Calculated properties

## aluminium nitride (P63mc, No. 186), I_2 stacking fault on (0001)
DFT-r2SCAN results
expansion normal to the fault plane: 0.073 Å
change in electron potential energy across the fault in the direction of the cation face: -0.576 eV

## gallium(III) phosphide (F-43m, No. 216), (110) antiphase boundary, after sliding sideways from the ideal structure, under 3% tensile strain along the plane's normal, counting the work against that constant stress
DFT-r2SCAN results
expansion normal to the fault plane: 0.019 Å

## zinc(II) sulfide (F-43m, No. 216), intrinsic-type stacking fault on the (111) plane, with 10×10²⁰ free electrons per cm³
DFT-r2SCAN results
expansion normal to the fault plane: 0.023 Å

## BeO (P63mc), I1 stacking fault on (0001), under 2% tensile biaxial strain in the plane
DFT-r2SCAN results
expansion normal to the fault plane: 0.008 Å
change in electron potential energy across the fault in the direction of the cation face: -0.166 eV